Calculations on C13H21NO2 in P-1 with r2SCAN+rVV10 yield an elastic constant C24 of 0.9 GPa, an elastic constant C25 of 1.1 GPa, an elastic constant C26 of -0.5 GPa, an elastic constant C34 of 3.9 GPa, an elastic constant C35 of 7.2 GPa and an elastic constant C36 of 5.2 GPa.
With r2SCAN, we obtain for monoclinic Ca5Mg4 in C2/m, #12 an elastic constant C44 of 18.0 GPa, an elastic constant C55 of 15.9 GPa, an elastic constant C66 of 3.8 GPa, an elastic constant C15 of -5.3 GPa, an elastic constant C25 of -3.6 GPa and an elastic constant C35 of 9.7 GPa.
Calculations on KTe2F9 in P-1 with r2SCAN+rVV10 yield an elastic constant C11 of 36.1 GPa, an elastic constant C12 of 14.5 GPa, an elastic constant C13 of 17.9 GPa, an elastic constant C22 of 38.2 GPa, an elastic constant C23 of 25.2 GPa and an elastic constant C33 of 45.6 GPa.
Calculations on orthorhombic MgPd4P2 in Cmmm, #65 with r2SCAN yield an elastic constant C11 of 212 GPa, an elastic constant C12 of 137 GPa, an elastic constant C13 of 76.1 GPa, an elastic constant C22 of 189 GPa, an elastic constant C23 of 127 GPa and an elastic constant C33 of 207 GPa.
With r2SCAN, we obtain for tetragonal Hf4IrCu in P4/mmm, #123 an elastic constant C11 of 220 GPa, an elastic constant C12 of 112 GPa, an elastic constant C13 of 116 GPa, an elastic constant C33 of 193 GPa, an elastic constant C44 of 79.3 GPa and an elastic constant C66 of 65.5 GPa.
With r2SCAN, we obtain for triclinic Ba3Te4O11 in P-1, #2 an elastic constant C45 of 2.4 GPa, an elastic constant C46 of -1.1 GPa and an elastic constant C56 of 1.6 GPa.
With r2SCAN, we obtain for trigonal CrMnAlC in P-3m1, #164 an elastic constant C11 of 337 GPa, an elastic constant C12 of 76.6 GPa, an elastic constant C13 of 89.0 GPa, an elastic constant C33 of 322 GPa, an elastic constant C44 of 126 GPa and an elastic constant C14 of 4.6 GPa.
With r2SCAN, we obtain for monoclinic CaZn2F6 in C2/m, #12 an elastic constant C46 of 7.6 GPa.
With r2SCAN, we obtain for Ca3RhSn in Fmmm an elastic constant C44 of 18.0 GPa, an elastic constant C55 of 17.6 GPa and an elastic constant C66 of 9.9 GPa.
With r2SCAN, we obtain for tetragonal BaRh2GeAs in I4mm, #107 an elastic constant C11 of 153 GPa, an elastic constant C12 of 58.5 GPa, an elastic constant C13 of 53.5 GPa, an elastic constant C33 of 90.4 GPa, an elastic constant C44 of 34.8 GPa and an elastic constant C66 of 74.5 GPa.
Calculations on monoclinic YRhAl11 in C2/m, #12 with r2SCAN yield an elastic constant C46 of -10.5 GPa.
With r2SCAN, we obtain for tetragonal LaRh2Sn2 in P4/nmm, #129 an elastic constant C11 of 164 GPa, an elastic constant C12 of 84.4 GPa, an elastic constant C13 of 105 GPa, an elastic constant C33 of 157 GPa, an elastic constant C44 of 34.2 GPa and an elastic constant C66 of 33.4 GPa.